Calculated properties

Calculations on niobium hafnium carbide (Nb2HfC3) in Immm, No. 71 (in the unit cell of Nb2TiC3) with r2SCAN+SOC yield a density of states within about 0.2 eV of the Fermi level of 0.276 states/eV per atom. Calculations on the Ti-W-Co compound Ti4WCo3 in P4/mmm, No. 123 with PBEsol yield a density of states within about 0.2 eV of the Fermi level of 0.949 states/eV per atom, a shear modulus (Hill average) of 59.88 GPa, a Young's modulus (Hill average) of 163.0 GPa, an elastic constant C11 of 264.7 GPa, an elastic constant C12 of 196.7 GPa and an elastic constant C13 of 129.5 GPa. Calculations on the Pt-Ag-Cu compound Pt3Ag2Cu in P-3m1, No. 164 (uniaxial strain ∥ [11-20]: +1%) with HSE06 yield a density of states within about 0.2 eV of the Fermi level of 0.312 states/eV per atom, an energy relative to the unstrained cell of 0.968 meV/atom and a uniaxial stress, positive in tension of 2.210 GPa. With WC, we obtain for Y2Ni2Te in P-6m2 a density of states within about 0.2 eV of the Fermi level of 1.196 states/eV per atom. Calculations on Fe5Ga in Cmmm (+1.6% biaxial strain in the (001) plane, other dimensions held) with r2SCAN yield a density of states within about 0.2 eV of the Fermi level of 0.503 states/eV per atom, a spin polarisation near the Fermi level of -33.49 %, a largest spin moment on one atom of 2.867 μB, an energy relative to the unstrained cell of 6.335 meV/atom and a mean in-plane stress, positive in tension of 5.171 GPa. With HSE06, we obtain for the Cu-Al compound Cu5Al in F-43m, No. 216 (in the unit cell of Cu5Sn) a density of states within about 0.2 eV of the Fermi level of 0.358 states/eV per atom. With r2SCAN, we obtain for the Ti-Pt compound TiPt2 in I4/mmm, No. 139 (in the unit cell of HfPt2) a density of states within about 0.2 eV of the Fermi level of 0.696 states/eV per atom, a mean Fermi velocity of 2.975 10⁵ m/s, a Drude plasma energy (mean over directions) of 4.025 eV, a Drude plasma energy (in the basal plane) of 4.332 eV, a Drude plasma energy (along c) of 3.329 eV and a resistivity times mean free path, ρλ (mean over directions) of 14.00 10⁻¹⁶ Ω m². Calculations on titanium iron oxide (TiFeO3) in Amm2, No. 38 with BLYP yield a density of states within about 0.2 eV of the Fermi level of 0.392 states/eV per atom, a spin polarisation near the Fermi level of -99.79 % and a largest spin moment on one atom of 3.557 μB. Experiment gives TiFeO3 (R-3) an ordered moment of 4 μB (for Fe, approximate, neutron diffraction). Calculations on In4N2PBi in P3m1, No. 156 with r2SCAN yield a density of states within about 0.2 eV of the Fermi level of 0.233 states/eV per atom. Calculations on the Mn-Fe-Pt compound MnFe2Pt3 in P4/mmm, No. 123 with HSE06 (remark: not the ground state) yield a density of states within about 0.2 eV of the Fermi level of 0.321 states/eV per atom, a spin polarisation near the Fermi level of -37.89 % and a largest spin moment on one atom of 4.380 μB. Calculations on zirconium gallium nitride (Zr2GaN) in P63/mmc, No. 194 with HSE06 yield a density of states within about 0.2 eV of the Fermi level of 0.276 states/eV per atom. Calculations on scandium antimonide (ScSb) in P63/mmc, No. 194 with PBEsol yield a density of states within about 0.2 eV of the Fermi level of 0.243 states/eV per atom, a mean Fermi velocity of 5.046 10⁵ m/s, a Drude plasma energy (mean over directions) of 2.715 eV, a Drude plasma energy (in the basal plane) of 2.908 eV, a resistivity times mean free path, ρλ (mean over directions) of 39.83 10⁻¹⁶ Ω m² and a resistivity times mean free path, ρλ (in the basal plane) of 35.18 10⁻¹⁶ Ω m². With vdW-DF-C09, we obtain for the Mg-Ni-Pd compound Mg2NiPd in Fm-3m, No. 225 (in the unit cell of Mg2NiCu) a density of states within about 0.2 eV of the Fermi level of 0.503 states/eV per atom, a mean Fermi velocity of 5.914 10⁵ m/s and a largest spin moment on one atom of 0.000 μB. With rev-vdW-DF2, we obtain for the Ti-Co compound Ti2Co in I4/mmm, No. 139 a density of states within about 0.2 eV of the Fermi level of 0.890 states/eV per atom, a mean Fermi velocity of 2.723 10⁵ m/s, a spin polarisation near the Fermi level of 5.38 % and a largest spin moment on one atom of 0.269 μB. With PBEsol, we obtain for vanadium boride (VB) in Pnma, No. 62 a density of states within about 0.2 eV of the Fermi level of 0.276 states/eV per atom and an energy relative to the Cmcm structure of 9.57 meV/atom. With r2SCAN, we obtain for niobium cobalt ruthenium silicide (NbCoRuSi2) in I-4m2, No. 119 a density of states within about 0.2 eV of the Fermi level of 0.527 states/eV per atom. With LDA, we obtain for the Zr-W-Fe compound ZrWFe2 in P4/mmm, No. 123 a density of states within about 0.2 eV of the Fermi level of 0.932 states/eV per atom, a mean Fermi velocity of 2.823 10⁵ m/s, a spin polarisation near the Fermi level of 49.46 % and a largest spin moment on one atom of 1.030 μB. Calculations on silver gold telluride (AgAuTe2) in C2/m, No. 12 with vdW-DF yield a density of states within about 0.2 eV of the Fermi level of 0.262 states/eV per atom and a mean Fermi velocity of 4.553 10⁵ m/s. With HSE06, we obtain for strontium silver oxide (SrAgO2) in P4/mmm, No. 123 ([001] axis strained by +1.6%, remaining dimensions unchanged) a density of states within about 0.2 eV of the Fermi level of 0.124 states/eV per atom, an energy relative to the unstrained cell of 1.579 meV/atom and a uniaxial stress, positive in tension of 2.162 GPa. With r2SCAN, we obtain for ScPt2In in P4/mmm a density of states within about 0.2 eV of the Fermi level of 0.406 states/eV per atom, a Drude plasma energy (mean over directions) of 5.145 eV, a Drude plasma energy (in the basal plane) of 6.179 eV, a Drude plasma energy (along c) of 1.747 eV, a resistivity times mean free path, ρλ (mean over directions) of 13.09 10⁻¹⁶ Ω m² and a resistivity times mean free path, ρλ (in the basal plane) of 9.106 10⁻¹⁶ Ω m². Calculations on Ga3PAs2 in I4/mmm, No. 139 (in the unit cell of In3PAs2) with LDA yield a density of states within about 0.2 eV of the Fermi level of 0.642 states/eV per atom. With HSE06, we obtain for the Ti-Nb-Mo compound TiNb2Mo3 in Cmmm, No. 65 a density of states within about 0.2 eV of the Fermi level of 0.716 states/eV per atom. Calculations on tin titanium selenide (Sn2TiSe6) in R-3, No. 148 with r2SCAN+rVV10 yield a density of states within about 0.2 eV of the Fermi level of 0.191 states/eV per atom. Calculations on TaTi2SiC4 in P3m1 (-2.4% uniaxial strain along [0001]) with r2SCAN yield a density of states within about 0.2 eV of the Fermi level of 0.250 states/eV per atom, an energy relative to the unstrained cell of 4.887 meV/atom and a uniaxial stress, positive in tension of -4.979 GPa. With r2SCAN, we obtain for 1T-PdSe2 in P-3m1, No. 164 ([0001] axis strained by +2%, remaining dimensions unchanged) a density of states within about 0.2 eV of the Fermi level of 0.370 states/eV per atom, a mean Fermi velocity of 4.724 10⁵ m/s, an energy relative to the unstrained cell of 0.971 meV/atom and a uniaxial stress, positive in tension of 0.628 GPa. With r2SCAN+D3(BJ), we obtain for 1T-VTe2 in P-3m1 (+6.75% shear strain between [1-100] and [11-20]) a density of states within about 0.2 eV of the Fermi level of 0.483 states/eV per atom, a mean Fermi velocity of 3.304 10⁵ m/s, a spin polarisation near the Fermi level of 56.91 %, a largest spin moment on one atom of 1.630 μB, an energy relative to the unstrained cell of -7.504 meV/atom and a shear stress of 0.507 GPa. With r2SCAN+D3(BJ)-ATM, we obtain for the Sc-Zr-Rh-Cu compound ScZrRhCu in F-43m, No. 216 a density of states within about 0.2 eV of the Fermi level of 0.684 states/eV per atom and a mean Fermi velocity of 4.283 10⁵ m/s. With r2SCAN, we obtain for yttrium oxide (Y4O) in Pm-3m, No. 221 a density of states within about 0.2 eV of the Fermi level of 1.287 states/eV per atom, an elastic constant C11 of 58.65 GPa, an elastic constant C12 of 61.86 GPa and an elastic constant C44 of 47.98 GPa. With r2SCAN+rVV10, we obtain for the Zr-Ni-Sn compound Zr4NiSn in I422, No. 97 (in the unit cell of Zr4NiGe) a density of states within about 0.2 eV of the Fermi level of 1.034 states/eV per atom. With LDA, we obtain for Hf3S2 in I4/mmm a density of states within about 0.2 eV of the Fermi level of 0.342 states/eV per atom. With HSE06, we obtain for the La-Au-Sn compound LaAuSn in P63mc, No. 186 (under biaxial strain of -2% in the (0001) plane) (remark: doubtful: the average over energy may be far from the value at the Fermi level itself, and can even change the other way) a density of states within about 0.2 eV of the Fermi level of 0.246 states/eV per atom. With HSE06, we obtain for the Mo-Pt compound Mo5Pt in Cmmm, No. 65 (in the unit cell of V5Pt) a density of states within about 0.2 eV of the Fermi level of 0.702 states/eV per atom.